## Pt4Hf3Sb4 (P-43m)
DFT-r2SCAN results
net magnetic moment: 0.00 μB per atom

## Bi5HfCa3 (P6_3/mcm)
r²SCAN+rVV10 results
net magnetic moment: 0.00 μB per atom